DFT results

## Y₂Ir₅ZnB₂ (P4/mbm)
r2SCAN results
single-crystal elastic constant C11: 274 GPa
single-crystal elastic constant C12: 200 GPa
single-crystal elastic constant C13: 163 GPa
single-crystal elastic constant C33: 287 GPa
single-crystal elastic constant C44: 104 GPa
single-crystal elastic constant C66: 108 GPa

## SrMg₄Rh₂ (P4₂/mnm)
r2SCAN results
average atomic basin volume of strontium from Bader analysis: 19.8 Å3
average atomic basin volume of magnesium from Bader analysis: 8.3 Å3
average atomic basin volume of rhodium from Bader analysis: 46.7 Å3